| crystal | symmetry | system | experimental value | method | computed band gap [eV] |
|---|---|---|---|---|---|
| Zr₄RhCu intermetallic | Cmmm, no. 65 | lattice parameters set to Ti₄RhCu values | - | PBEsol | 0.00 |
| rock-salt PbSe | Fm-3m | - | band gap 0.27 eV (approximate) | M11 | 4.82 |
| scandium hafnium zirconium nitride (ScHfZr₂N) | P4/mmm, no. 123 | - | - | HSE06 | 0.00 |
| zinc thallium tin arsenide (ZnTl₂SnAs₄) | I4̄2m, no. 121 | - | - | LDA | 0.00 |
| zinc-blende CdSe | F-43m | -1% biaxial strain in the (110) plane | unstrained CdSe (zincblende, F-43m): band gap 1.7 eV (300 K) | r2SCAN | 1.02 |
| LaHBrI | R3m, no. 160 | lattice parameters set to LaFBrI values | - | HSE06+D3 | 4.39 |
| cadmium aluminum oxide (Cd₂Al₂O₅) | Ima2, no. 46 | lattice parameters set to Ca₂Al₂O₅ values | - | r2SCAN+D3(BJ) | 1.49 |
| ordered Al₀.₅Ga₀.₅SbO₄ | P2, no. 3 | +0.5% isotropic strain within the (001) plane | - | DD-r2SCANH | 4.85 |